## ScPtIn2 in I4/mmm, (100) surface, 6.7 Å film
HSE06 hybrid DFT results
remark: doubtful
density of electronic states g(E) within roughly 0.2 eV on either side of the Fermi level: 0.597 states/eV per atom

## Al<sub>9</sub>Nb<sub>2</sub>Ta in C2/m, (100) slab, 8.5 Å thick
r2SCAN meta-GGA results
density of electronic states g(E) within roughly 0.2 eV on either side of the Fermi level: 0.740 states/eV per atom

## In<sub>3</sub>B<sub>2</sub>PAs<sub>4</sub> in Imm2, (100) slab, 7.6 Å thick
MS1 results
density of electronic states g(E) within roughly 0.2 eV on either side of the Fermi level: 0.102 states/eV per atom

## In<sub>2</sub>Ag<sub>4</sub>Au<sub>3</sub> in C2/m, (001) slab, 8.2 Å thick
DFT (PBEsol) results
remark: doubtful
density of electronic states g(E) within roughly 0.2 eV on either side of the Fermi level: 0.361 states/eV per atom

## Al<sub>4</sub>CuNi<sub>2</sub> in R-3m, (10-11) slab, 10.4 Å thick
r2SCAN-L results
density of electronic states g(E) within roughly 0.2 eV on either side of the Fermi level: 0.474 states/eV per atom

## PtMg<sub>2</sub>Sr in Cmcm, (001) slab, 8.1 Å thick
HSE06 hybrid DFT results
density of electronic states g(E) within roughly 0.2 eV on either side of the Fermi level: 0.492 states/eV per atom

## NiFe in I41/amd, (101) surface, 12.5 Å film
r2SCAN meta-GGA results
density of electronic states g(E) within roughly 0.2 eV on either side of the Fermi level: 0.910 states/eV per atom
electron spin polarization in an energy window around E<sub>F</sub>: -68.22 %
largest local spin magnetic moment μ<sub>spin</sub>: 3.119 μ_B

## Au<sub>2</sub>NbTa in Cmm2
MS-B86bl results
density of electronic states g(E) within roughly 0.2 eV on either side of the Fermi level: 0.750 states/eV per atom
average Fermi velocity: 4.809 10⁵ m/s

## Al<sub>2</sub>AgMn in P4/mmm, (110) slab, 5.9 Å thick
DFT-LDA results
remark: doubtful
density of electronic states g(E) within roughly 0.2 eV on either side of the Fermi level: 0.622 states/eV per atom
electron spin polarization in an energy window around E<sub>F</sub>: -35.31 %

## ZnIr<sub>2</sub>Cr in P4/mmm, (110) slab, 3.8 Å thick
HSE06 hybrid DFT results
density of electronic states g(E) within roughly 0.2 eV on either side of the Fermi level: 0.850 states/eV per atom

## NiPt<sub>5</sub> in P-62m
HSE06 hybrid DFT results
density of electronic states g(E) within roughly 0.2 eV on either side of the Fermi level: 0.695 states/eV per atom
electron spin polarization in an energy window around E<sub>F</sub>: -57.63 %
largest local spin magnetic moment μ<sub>spin</sub>: 1.224 μ_B

## PtTi in Pnma, (001) slab, 10.9 Å thick
rMS-RPBEl results
density of electronic states g(E) within roughly 0.2 eV on either side of the Fermi level: 0.771 states/eV per atom

## AgCu5 in Amm2, (010) surface, 7.9 Å film
r2SCAN+D3(BJ) results
density of electronic states g(E) within roughly 0.2 eV on either side of the Fermi level: 0.335 states/eV per atom

## WPt2Ni in I4/mmm, (100) surface, 7.6 Å film
r2SCAN meta-GGA results
density of electronic states g(E) within roughly 0.2 eV on either side of the Fermi level: 0.634 states/eV per atom

## MgScPt in Pnma, (001) surface, 16.5 Å film
DFT-LDA results
density of electronic states g(E) within roughly 0.2 eV on either side of the Fermi level: 0.679 states/eV per atom

## InCuSc in P-62m
r2SCAN meta-GGA results
density of electronic states g(E) within roughly 0.2 eV on either side of the Fermi level: 0.359 states/eV per atom

## SnRu<sub>5</sub>Ti<sub>4</sub> in P4/mmm, (110) slab, 4.3 Å thick
r2SCAN meta-GGA results
density of electronic states g(E) within roughly 0.2 eV on either side of the Fermi level: 0.936 states/eV per atom

## Ba2Sr6Au in Fm-3m, (111) surface, 21.1 Å film
DFT (PBEsol) results
remark: doubtful
density of electronic states g(E) within roughly 0.2 eV on either side of the Fermi level: 1.311 states/eV per atom

## Al<sub>4</sub>Ni<sub>2</sub>ScCa in Amm2, (010) slab, 4.0 Å thick
r2SCAN meta-GGA results
density of electronic states g(E) within roughly 0.2 eV on either side of the Fermi level: 0.746 states/eV per atom

## Pt3Ga, (101) film, about 9 Å thick, with Co for the outermost Pt
EV93 results
density of electronic states g(E) within roughly 0.2 eV on either side of the Fermi level: 0.723 states/eV per atom
electron spin polarization in an energy window around E<sub>F</sub>: -47.17 %
largest local spin magnetic moment μ<sub>spin</sub>: 1.918 μ_B

## Nb<sub>2</sub>ZrN in P4/nmm
DFT (PBEsol) results
density of electronic states g(E) within roughly 0.2 eV on either side of the Fermi level: 0.740 states/eV per atom

## Al<sub>5</sub>CuRu<sub>4</sub> in P4/m, (110) slab, 9.3 Å thick
HSE06 hybrid DFT results
density of electronic states g(E) within roughly 0.2 eV on either side of the Fermi level: 0.317 states/eV per atom

## V4W3 in I4/mmm
HSE06 hybrid DFT results
density of electronic states g(E) within roughly 0.2 eV on either side of the Fermi level: 0.815 states/eV per atom

## AlRu<sub>2</sub>W in P4/mmm, (110) slab, 6.3 Å thick
vdW-DF2 results
density of electronic states g(E) within roughly 0.2 eV on either side of the Fermi level: 0.944 states/eV per atom